Calculated properties

ZrTi$_{2}$Ni in Cmcm by r²SCAN -> Zr 4d orbital occupancy per atom 3.2, occupied Zr 4d band centre relative to E$_{F}$ -1.58 eV, Ti 3d orbital occupancy per atom 2.9, occupied Ti 3d band centre relative to E$_{F}$ -1.59 eV, Ni 3d orbital occupancy per atom 8.7, occupied Ni 3d band centre relative to E$_{F}$ -2.79 eV
GdCrRuO6 in Cc by r²SCAN+U shifted to the HSE06 gap -> n at 589 nm along the indicatrix axis 10° from the crystallographic c axis 2.54, n (E ∥ b, λ = 589 nm) 2.92, n(589 nm) at 11° from the a axis 3.10
La3CBi in Pm-3m by r²SCAN+rVV10 -> La 5d partial density of states at the Fermi level per eV per La atom 0.91, La 4f partial density of states at the Fermi level per eV per La atom 0.13, C 2p partial density of states at the Fermi level per eV per C atom 0.22, Bi 6s partial density of states at the Fermi level per eV per Bi atom 0.015, Bi 6p partial density of states at the Fermi level per eV per Bi atom 0.094
CsTlFeBr4 in P21/m by r²SCAN+U+rVV10 shifted to the HSE06 gap -> E$_{onset}$ (direct absorption, α = 1/μm) 3.72 eV, calculated absorption onset relative to the band gap 0.23 eV, E$_{onset}$ (direct absorption, α = 10/μm) 4.75 eV, α at 589 nm (direct transitions only) 0.00 per μm, maximum theoretical PV efficiency for a 0.5-micrometer-thick absorber (direct absorption only) 0.5 %
Ba$_{5}$MnN$_{5}$ in C2/m by r²SCAN -> incompressibility 37 GPa
K$_{3}$Pm$_{3}$NpS$_{8}$ in R-3m by r²SCAN+rVV10 (remark: 4f levels left out) -> ΔE$_{hull}$ 31 meV per atom, density 4.05 g/cm^3, total moment (4f moments not included) 0.00 μB per formula unit, DFT+SOC formation energy -2.073 eV/atom
Hf$_{3}$S in Cmcm by r²SCAN -> density 12.5 g/cm^3
Ca$_{6}$CrN$_{5}$ in P6$_{3}$/mcm by r²SCAN -> formation energy per atom -1.0 eV/atom
La$_{3}$Sn$_{2}$O in Pnma by r²SCAN -> La 5d orbital occupancy per atom 1.7, occupied La 5d band centre relative to E$_{F}$ -2.07 eV, La 4f orbital occupancy per atom 0.2, occupied La 4f band centre relative to E$_{F}$ -1.78 eV, Sn 5s orbital occupancy per atom 1.4, occupied Sn 5s band centre relative to E$_{F}$ -6.48 eV
CuCoMnTe$_{3}$ in P2$_{1}$/m by r²SCAN+rVV10 -> magnitude of C$_{Q}$(Co) 38.0 MHz, maximum cobalt nuclear quadrupole resonance (NQR) frequency 7.93 MHz, EFG tensor eigenvalue V$_{zz}$ for Mn -1.63 ×10²¹ V/m², EFG asymmetry parameter η at the Mn site 0.16, magnitude of C$_{Q}$(Mn) 13.0 MHz, maximum manganese nuclear quadrupole resonance (NQR) frequency 3.88 MHz
SrNiIrZn in R3m by r²SCAN -> volume-normalised absorption cross-section of a small spherical particle in water over 400–700 nm 16 μm²/μm³, volume-normalised absorption cross-section of a small spherical particle in water over 700–1350 nm 4.7 μm²/μm³
La$_{2}$CuScS$_{5}$ in Pnma by HSE06 -> calculated smallest direct gap 1.35 eV, calculated E$_{g}$ (with SOC) 1.35 eV
FeCoAl$_{2}$ in P4/mmm by r²SCAN -> volume-normalised absorption cross-section of a small spherical particle in water over 400–700 nm 18 μm²/μm³, volume-normalised absorption cross-section of a small spherical particle in water over 700–1350 nm 6.0 μm²/μm³
NbRuCu4 in F-43m by r²SCAN -> atomic volume 13 Å³/atom
NaNp$_{5}$S$_{8}$ in I-4 by r²SCAN -> magnetic moment per atom 0.0 Bohr magnetons per atom
Ca$_{3}$GeBr$_{2}$ in Immm by r²SCAN+rVV10 -> Ca–Ge nearest-neighbor distance 2.88 angstrom, Ca–Br nearest-neighbor distance 2.99 angstrom
K8Au2OSe in Cmmm by r²SCAN -> atomic volume 41 Å³/atom
SrSnF$_{6}$ in P312 by r²SCAN + spin-orbit coupling -> VB spin splitting 26 meV, conduction-band spin splitting 0.00 meV
Ca3PdPt8 in R3m by r²SCAN -> unscreened Drude ħω_p 4.09 eV, −ε$_{1}$/ε$_{2}$ at 633 nm 0.41, percentage of solar radiation absorbed by an opaque slab 34 %, daylight transmittance of a 10 nm film 23 %, width of the energy range where the principal components of Re ε differ in sign 0.00 eV, mean imaginary part of the interband dielectric function from 800 to 2500 nm 53
Gd5Fe2B6 in R-3m by r²SCAN -> average Bader volume of Gd 23.6 Å3, average Bader volume of Fe 16.4 Å3, average Bader volume of B 8.8 Å3
KMnAsCl$_{6}$ in P312 by r²SCAN+U+rVV10 -> As 4p orbital occupancy per atom 2.2, Cl 3p orbital occupancy per atom 5.5, centre of gravity of the occupied Cl 3p states with respect to the top of the valence band -2.13 eV
Y$_{2}$MgRh$_{3}$Ge$_{4}$ in P-4m2 by r²SCAN -> volume-normalised absorption cross-section of a small spherical particle in water over 400–700 nm 23 μm²/μm³, volume-normalised absorption cross-section of a small spherical particle in water over 700–1350 nm 6.7 μm²/μm³
carbon oxysulfide (COS) in R3m by r²SCAN+rVV10 -> EFG tensor eigenvalue V$_{zz}$ for C -3.91 ×10²¹ V/m², EFG asymmetry parameter η at the C site 0.00, EFG tensor eigenvalue V$_{zz}$ for O 3.44 ×10²¹ V/m², EFG asymmetry parameter η at the O site 0.00, magnitude of C$_{Q}$(O) 2.13 MHz, maximum oxygen nuclear quadrupole resonance (NQR) frequency 0.639 MHz
Ba3Pd4Bi4 in Immm by r²SCAN+rVV10 -> ħω_p 2.93 eV, v$_{F}$,rms 4.61 ×10⁵ m/s, ρ$_{0}$ × λ 27.6 ×10⁻¹⁶ Ω m², lowest free-carrier plasma energy 1.89 eV, maximum plasma frequency 3.53 eV, best-axis ρλ 20.3 ×10⁻¹⁶ Ω m²
K$_{2}$Ca$_{2}$Si$_{2}$O$_{7}$ in P-31m by HSE06 -> calculated energy gap 6.6 eV
CaZrFe$_{4}$Si$_{4}$ in P4/mmm by r²SCAN -> L* value 74, a* value 2, color parameter b* 6, C* value in CIELAB color space 6
C$_{10}$H$_{15}$Br$_{2}$Cl$_{3}$O in P2$_{1}$ by r²SCAN+rVV10 -> atomic volume 12 Å³/atom
Tl2InGaI4 in P2/m by r²SCAN+rVV10 -> magnitude of C$_{Q}$(Ga) 0.776 MHz, maximum gallium nuclear quadrupole resonance (NQR) frequency 0.396 MHz
SrFeSn(PO$_{4}$)$_{3}$ in R-3 by r²SCAN+U -> P 3p orbital occupancy per atom 1.0, centre of gravity of the occupied P 3p states with respect to the top of the valence band -4.96 eV, O 2p orbital occupancy per atom 5.1, centre of gravity of the occupied O 2p states with respect to the top of the valence band -2.73 eV
MgGa$_{12}$Al$_{6}$ in R-3 by r²SCAN -> NN Ga–Ga separation 2.83 angstrom, Ga–Al nearest-neighbor distance 2.84 angstrom, Mg–Ga nearest-neighbor distance 2.93 angstrom
TlBe$_{2}$PuF$_{8}$ in R-3 by HSE06 -> calculated smallest direct gap 3.80 eV
Cs$_{4}$U$_{3}$Mo$_{3}$O$_{20}$ in P1 by r²SCAN -> incompressibility 30 GPa